Calculated properties

[r2SCAN+D3(BJ)] orthorhombic InGaTe5 in Cmc21, #36: formation energy = -0.29 eV per atom
[LDA] trigonal CaSr2Sb2 in P-3m1, #164: formation energy = -1.03 eV per atom